When the reaction O-H* + O-SiCl3* → (O)2SiCl2* + HCl (later ligand exchange; following O-H* + SiCl4 → O-SiCl3* + HCl; the grafted Si is bonded to two O of the surface) on hydroxylated monoclinic HfO2(-111), with 2.3 terminal OH and 2.3 bridging OH per nm² (1.31 nm² cell) is calculated with rev-vdW-DF2//r²SCAN+rVV10 (remark: not checked against measurements; other bonds change too), the reaction energy (to the separated products) is 1.24 eV, the reaction energy (to the adsorbed products, before desorption) is 0.84 eV and the desorption energy of the gaseous product is 0.41 eV. When NiGe (space group Pnma) (MnP-type structure, axes b < a < c, in tension along [100], other stresses relaxed) is calculated with r2SCAN meta-GGA, the true tensile stress (at 26.2% tensile strain) is 14.1 GPa and the true tensile stress (at 27.5% tensile strain) is 12.7 GPa. When the reactant complex of the gas-phase abstraction Hf(N(CH3)2)3Cp + H → Hf(CH3NCH2)(N(CH3)2)2Cp + H2 (doublet) is calculated with PBE0-D3(BJ)//ωB97X-D3(BJ) (remark: not checked against measurements), the enthalpy at 298 K relative to the separated reactants is -37.4 kJ/mol. When the gas-phase reaction Ru(C2H5)Cp(CO)2 + Si(CH3)(OSiH3)3 → Ru(C2H5)(CH3)(CO)2 + Si(OSiH3)3(cyclo[CHCHCHCHCH]) (second reactant: a molecular model of a methyl; surface modeled: a low-k organosilicate) is calculated with ωB97M-V//ωB97X-D3(BJ) (remark: another of the model's groups binds in the highest saddle, which may lie too low), the Eckart tunneling factor at the highest transition state (100 °C) is 1.1, the Eckart tunneling factor at the highest transition state (200 °C) is 1.1, the Eckart tunneling factor at the highest transition state (300 °C) is 1 and the Eckart tunneling factor at the highest transition state (400 °C) is 1. We ran DFT (PBEsol) on diffusion of the O interstitial or interstitialcy along the (11-22) twin boundary in WC-type TaN (remark: not checked against measurements) and found that its segregation energy from the same defect in bulk TaN (negative if bound) is -3.89 eV. We ran DFT (PBEsol) on the band of the antisymmetric Si-C stretch of CH3 bonded to Si (mixed with the rock of CH3 bonded to Si; the lower in wavenumber of 2 such; one mode per cell) at the reacting site after the step SiMe3(NMe2) → SiMe3* + NMe2* on clean GaN(10-10) slab (simulation cell of 1.0 nm²) (remark: the product may have lower forms) and found that its mean length of the stretching bonds is 1.885 Å. When the surface reaction MoO2Cl2_ads → MoOCl2_ads + O_ads on Mo(110) with 3.6 × 10¹⁴ cm⁻² of preadsorbed CH3 (A = 1.12 nm²) is calculated with rev-vdW-DF2 (remark: this method missed its lab check on clean surfaces' barriers), the activation barrier from the adsorbed reactant is 0.14 eV. We ran RPBE on r²SCAN geometries on a single interstitial Ag atom in a-Ni55W45 (initially placed in the largest voids and relaxed, averaged over sites) (remark: not checked against measurements; a learned potential made the glass) and found that its solution energy (against bulk Ag) is 1.54 eV. When a Ga atom (bonded to 1 O at 1.81 Å and 3 N at 1.85 to 2.00 Å; 1.8 Å from the defect's centre; 0.8 Å into the GaN from the interface) at an N dangling bond (backed by three Ga) (charge -1; 0.8 Å into the GaN from the interface) in a stack of GaN(1-100) with an overlayer of SiO2 is calculated with HSE06 hybrid DFT (remark: one small model of the interface), the intrinsic-atomic-orbital (IAO) charge of Ga (ground state) is 0.95 e. When P on Si's site next to a vacancy of Si in 4H-SiC (space group P63mc) (in its lowest form at each charge) is calculated with HSE06 hybrid DFT (remark: not checked against measurements), the lowest principal value of the elastic dipole (positive if it expands the crystal) (charge -2, Fermi level at the valence band top) is -2.9 eV, the middle principal value of the elastic dipole (positive if it expands the crystal) (charge -2, Fermi level at the valence band top) is 0.9 eV and the highest principal value of the elastic dipole (positive if it expands the crystal) (charge -2, Fermi level at the valence band top) is 8.8 eV. When a Zn atom (bonded to 3 O at 1.88 to 1.98 Å) in In-Ga-Zn oxide (amorphous, 4:1:1 metal atomic ratio) (undefected host, quenched structure no. 7) is calculated with r2SCAN meta-GGA (remark: such values missed their lab check; a learned potential made the glass), the quadrupole coupling C_Q of ⁶⁷Zn is 46.0 MHz and the field-gradient asymmetry η is 0.36. When the recoil ejection of CuH from the surface of initially bare Cu(110), then modified (added H: 1.4 per nm²) (kick along the outward normal to the group CuH as a whole with ligands that it shared with its neighbours, which has 7 Cu-Cu and 2 H-Cu bonds to the surface and whose Cu lies 0.51 Å below the highest atom, 0.72 nm² cell at 0 K, one trajectory after a recoil of 4.787 eV) is calculated with r²SCAN molecular dynamics, the gain in potential energy (at 13.99 fs) is 0.46 eV, the gain in potential energy (at 29.39 fs) is 1.26 eV, the gain in potential energy (at 44.79 fs) is 1.97 eV, the gain in potential energy (at 64.16 fs) is 2.67 eV, the gain in potential energy (at 88.36 fs) is 3.26 eV and the gain in potential energy (at 115.86 fs) is 3.70 eV. We ran HSE06 hybrid DFT on the N-Al pair (NGe–AlGe) in Ge (germanium) (ground-state configuration in each charge state) and found that its change in formation energy at a hydrostatic volume change of -1.5% (charge -2, Fermi level at the valence band top) is -135 meV, its change in formation energy at a hydrostatic volume change of +1.5% (charge -2, Fermi level at the valence band top) is 121 meV, its change in formation energy at +2% biaxial strain in the (001) plane in the most favourable orientation (charge -2, Fermi level at the valence band top) is -219 meV, its change in formation energy at -1% strain under uniaxial stress along [110] in the most favourable orientation (charge -2, Fermi level at the valence band top) is -264 meV and its change in formation energy at +1% strain under uniaxial stress along [110] in the most favourable orientation (charge -2, Fermi level at the valence band top) is -120 meV. We ran LAK on r²SCAN geometries on a Ga atom (bonded to 4 O; 2.80 Å from the defect) at an O vacancy (charge 0; the missing O was bonded to 1 In, 2 Ga and 1 Zn; nearest metals Ga at 1.5 Å, Zn at 1.8 Å, In at 2.3 Å, Ga at 2.8 Å and Zn at 3.1 Å) in In-Ga-Zn oxide (amorphous, 1:4:1 metal atomic ratio) (remark: such values missed their lab check; a learned potential made the glass; the sign means little, as η is near 1) and found that its quadrupole coupling C_Q of ⁷¹Ga is 13.9 MHz. When Pt substituting for Zr (PtZr) in monoclinic zirconium dioxide (space group P21/c, monoclinic) (charge -3, spin 1/2, about C1 symmetry, nucleus: O with 2 Zr at 1.98 to 2.09 Å and 1 Pt at 2.02 Å, 2.02 Å from the atom with the most spin) is calculated with HSE06 hybrid DFT (remark: this charge is never the stable one), the net p spin on the atom (in its PAW sphere) is 0.008 electrons. We ran PBEsol ΔSCF on r²SCAN+rVV10 geometries on a Ga atom (bonded to 3 Br, and to O of the surface) of intact adsorbed GaBr3 on α-cristobalite SiO2(101) with 4.9 Q³ silanols/nm² (θ = 0.61 nm⁻²) (remark: its lab check passed, but had no case like this; its calibration, in a metal, may not carry over) and found that its core-level Ga 2p3/2 binding energy (from the vacuum level of the adsorbate-free surface, calibrated to one measured line) is 1124.15 eV. When gaseous La(SMe)3 (name: tris(methanethiolato)lanthanum) is calculated with binary-encounter-Bethe (BEB) theory on G0W0 levels//ωB97X-D3(BJ) (remark: not checked against measurements), the peak total electron-impact ionization cross section is 28.7 Å² and the electron energy at the peak of the ionization cross section is 62 eV. When a Ru atom (in a molecule with no bond to the surface; bonded to 7 C) of intact adsorbed tricarbonyl(1,3-cyclohexadiene)ruthenium on hydroxylated α-Al2O3(0001) slab carrying 15.3 bridging OH groups per square nanometer of surface (θ = 0.73 nm⁻²) is calculated with HSE06 ΔSCF on r²SCAN+rVV10 geometries (remark: its lab check passed, but had no case like this; its calibration, in a metal, may not carry over; less sure for a transition metal in a compound), the core-level Ru 3d5/2 binding energy (from the vacuum level of the adsorbate-free surface, calibrated to one measured line) is 286.42 eV. When the gas-phase oxidative addition Ir(acac)(cod) + CH3CH2I → Ir(C2H5)(acac)(cod)I (acac: acetylacetonate, cod: 1,5-cyclooctadiene) is calculated with PW6B95-D3(BJ)//ωB97X-D3(BJ) (remark: the same calculation in ωB97M-V missed its lab check on activation energies; backside and radical paths weren't searched), the activation enthalpy at 298 K (from separated reactants, singlet path) is 119.1 kJ/mol. We ran LAK on C-for-O substitution in the TiN(001)/a-HfO2/TiN(001) stack (2.3 Å from the outermost atomic plane of the electrode at interface 1, coordinated by 2 Hf and 1 Ti, 8.6×10¹³ cm⁻²) (remark: one site in one model; includes another atom's leaving its site; includes a wider rearrangement of the stack; not checked against measurements) and found that its formation energy at the electrode's Fermi level (against graphite and O2 molecules) is 4.81 eV. When Na substituting for Zr (NaZr) in HfZrO4 (HZO) (space group P21, monoclinic) (alloy with an ordered atomic arrangement) is calculated with r²SCAN with HSE06 band edges (remark: a further charge may be stable), the highest stable charge is 1 e. When the reaction Rh(CH2CHCHCH2)(Cp)* → Rh(Cp)* + CH2CHCHCH2* on Rh(100) is calculated with RPBE//rev-vdW-DF2 (remark: an adsorbate's ring lies on the surface, and has nearly left its metal; it probably has a faster way to split), the activation barrier from the adsorbed reactant is 0.60 eV. When an ordered monolayer of the alcohol C10H5F17O (R-OH → RO* + ½ H2, R = 1H,1H,2H,2H-perfluorodecyl) on (111) face of bare gold (molecular coverage 2.29 nm⁻², 1 per periodic cell) is calculated with optB88-vdW on rev-vdW-DF2 geometries (remark: this kind of calculation missed its lab check; such changes were mostly too negative; noisy by about 0.05 eV; without the herringbone reconstruction), the change in work function on coating is 0.41 eV. When S substituting for O (SO) in rutile germania (space group P42/mnm, tetragonal) (charge state q = 0) is calculated with HSE06 (partly with r²SCAN force constants) + T-matrix (remark: not checked against measurements), the lowest resonant phonon-scattering frequency (sharp or broad, from the scattering phase shifts) is 3.2 THz.